{"formula": "β-Si3N4(0001) with 6.0 Cl and 6.0 NH per nm²", "case": "band of the N-H stretch of weakly hydrogen-bonded NH bonded to two Si (9 modes per cell), 1.5 nm² cell", "xc": "rev-vdW-DF2", "remark": "such values missed their lab check in r2SCAN+rVV10", "intensity-weighted average harmonic wavenumber [cm^-1]": 3406}
{"formula": "α-cristobalite SiO2(101) with 4.9 single silanols per nm²", "case": "gain peak (mostly the O-H stretch of hydrogen-bonded OH bonded to Si) in the infrared difference spectrum (after less before, reacting groups only, field normal to the surface, 20 cm-1 line width) of the step O-H* + Hf(NEtMe)4 → O-Hf(NEtMe)3* + HNEtMe, 1.6 nm² cell", "xc": "r2SCAN+rVV10", "remark": "such values missed their lab check in r2SCAN+rVV10; the product may have lower forms", "harmonic vibrational frequency [cm^-1]": 2641}
{"formula": "monoclinic HfO2", "sg": "P21/c", "case": "Ta on Hf's site next to interstitial H, charge 0, C1 symmetry, local vibrational mode: the 2nd highest of 3", "xc": "DFT (r2SCAN)", "harmonic frequency [cm^-1]": 1284, "wavenumber ν̃ in the harmonic approximation for ²H on the defect's H site [cm^-1]": 935}
{"formula": "Si(001)-2×1 with all other surface sites capped by H", "case": "band of the symmetric Si-H stretch of SiH3 bonded to Si (one mode per cell) at the reacting site after the step Si2H6(g) → Si2H5* + H* (at the two atoms of one dimer (bare Si and bare Ge)), 2.4 nm² cell", "xc": "DFT (PBEsol)", "remark": "the product may have lower forms", "harmonic vibrational frequency [cm^-1]": 2117}
{"formula": "α-Al2O3", "sg": "R-3c", "case": "vacancy of Al next to interstitial H, charge -2, C1 symmetry, local vibrational mode: the highest of 3, mainly a stretch of O-H", "xc": "RPBE at r2SCAN's lattice", "harmonic frequency [cm^-1]": 3290}
{"formula": "4H-carborundum", "case": "B at an interstitial site, 4H polytype, charge +3, C3v symmetry, local vibrational mode: the 2nd highest of 2, 2-fold degenerate, in a phonon gap", "xc": "PBEsol at r2SCAN's lattice", "remark": "its lab check passed, but had no case like this", "harmonic frequency [cm^-1]": 646}
{"formula": "Ge(100)-(2×1), with one OH and one H on each dimer, and every OH on the same side of the row", "case": "band of the Ge-O stretch of O bonded to Ge and Hf (mixed with the Hf-O stretch of O bonded to Ge and Hf; one mode per cell) at the reacting site after the step O-H* + HfCl4 → O-HfCl3* + HCl, 1.3 nm² cell", "xc": "rev-vdW-DF2", "remark": "the product may have lower forms", "harmonic vibrational frequency [cm^-1]": 442}
{"formula": "gaseous AsHF", "case": "name: fluorohydridoarsenic", "xc": "ωB97X-D3(BJ)", "harmonic vibrational wavenumber (mode 1 of 3, in increasing order) [cm^-1]": 688, "harmonic vibrational wavenumber (mode 2 of 3, in increasing order) [cm^-1]": 844, "harmonic vibrational wavenumber (mode 3 of 3, in increasing order) [cm^-1]": 2204}